Computed values

When the (100) surface of In2Ga2S3Se3 in C2 (4.8 Å film) is calculated with HSE, the calculated E_gap is 1.48 eV.
We ran HSE on calcium magnesium fluoride (Ca3MgF8) in Immm and found that its calculated E_gap is 8.87 eV.
We ran r²SCAN on Ag2BiSbSe4 (1 1 0) in Imma (t_film = 5.7 Å) and found that its calculated E_gap is 1.30 eV.
We ran r²SCAN on magnesium mercury zinc telluride (MgHg3ZnTe5) in R3m and found that its calculated E_gap is 0.19 eV.
When a (0001) film of Zr3In (about 10 Å thick, with Sn for the outermost In) is calculated with v2-sregTM, the calculated E_gap is 0.00 eV.
We ran GGA-PBEsol on a (1 1 0)-oriented surface of MgLaNiAl intermetallic in Cmc21 (t_film = 11.9 Å) and found that its calculated E_gap is 0.00 eV.
We ran HSE on Co3Pt2Cu7 intermetallic in P2/m and found that its calculated E_gap is 0.00 eV.
We ran HISS on a (1 1 0)-oriented surface of strontium palladium nickel arsenide (Sr2PdNiAs4) in Amm2 (t_film = 7.8 Å) and found that its calculated E_gap is 0.00 eV.
We ran GGA-PBEsol on the (110) surface of Sr2AuN in P21/m (8.9 Å film) (remark: doubtful: the gap is so narrow that the bands may be crossed or inverted) and found that its calculated E_gap is 0.14 eV.
We ran HISS on a (0 1 0)-oriented surface of lead cadmium sulfide (Pb5CdS6) in C2/m (t_film = 18.5 Å) and found that its calculated E_gap is 1.36 eV.
We ran GGA-PBEsol on the (10-10) surface of PbSe in P63/mmc (10.9 Å film) (remark: doubtful: the gap is so narrow that the bands may be crossed or inverted) and found that its calculated E_gap is 0.08 eV. Experiment gives bulk PbSe (phase not stated) a band gap of 0.27 eV (300 K, direct, at L point).
We ran HSE on In4P3As (11-20) in R3m (t_film = 10.5 Å) and found that its calculated E_gap is 1.64 eV.